Simulation summary

formula; space group; case; functional; result
Ti5NbC5; Cm; -; r²SCAN+rVV10; "ρ 5.27 g cm⁻³; energy above the lowest-energy combination of other phases -18 meV/atom; cohesive energy Ec 7.33 eV/atom; density of states at the Fermi energy 0.31 per eV per atom"
orthorhombic La₂Cu₂Tl; Cmmm; -; DFT (r2SCAN); formation energy per atom -0.32 eV/atom
Sr2TaN3; C2/c; -; hybrid DFT (HSE06); formation energy per atom -1.18 eV/atom
rhombohedral Sr₂Ta₁₅O₃₂; R3̄; -; G0W0 from r²SCAN; "G0W0 band narrowing at the Fermi level (r2SCAN starting point) -19 %; G0W0 occupied bandwidth (r2SCAN starting point) 0.09 eV; quasiparticle residue ZF at the Fermi surface in G₀W₀ starting from r2SCAN 0.658"
orthorhombic Y₃CBi; Cmcm; spin polarization neglected; rev-vdW-DF2; atomic volume 24.0 A^3/atom
antiperovskite Ca₃BiN; -; temperature: 600, bands: hse06, carriers: electrons, doping: 19; AMSET without the carriers' screening of phonons (r²SCAN's bands fitted to HSE06's, with spin-orbit coupling); "Seebeck coefficient calculated with AMSET at 600 K and an electron concentration of 10¹⁹ cm⁻³ -293 uV/K; AMSET power factor at 600 K and optimal electron doping 9.6 μW/(cm K²); AMSET power factor at 600 K and optimal electron doping along the most favourable axis 9.6 μW/(cm K²); best-to-worst-axis S²σ ratio at 600 K from AMSET, at the electron concentration that maximizes the best-axis S²σ 1.0; maximum figure of merit zT under electron doping at 600 K using an assumed lattice thermal conductivity 0.35"
NiAs-type IrSb; -; -; DFT (r2SCAN); "shear modulus G 67 GPa; E 178 GPa"
SrZn2P2; P-3m1; -; r²SCAN+rVV10; "ρ 4.60 g cm⁻³; energy above the lowest-energy combination of other phases -99 meV/atom; cohesive energy Ec 3.32 eV/atom"
LiPt7; Fm-3m; -; DFT (r2SCAN); bulk modulus B0 242 GPa
cubic ScCu₄In; F4̄3m; -; DFT (r2SCAN); atomic volume 14.4 A^3/atom
Nb3GaC2; P63/mmc; -; DFT (r2SCAN); phonon-limited resistivity at 300 K along the most conductive direction (r2SCAN, with any spin-orbit correction) 54.87 μΩ cm
pyrite-type MgSe2; Pa-3; temperature: 600, bands: hse06, carriers: holes, doping: 19; phonons at Γ and the response to a field (r²SCAN+rVV10); "low-frequency dielectric constant used as input to AMSET 9.9; effective polar optical phonon energy 37 meV"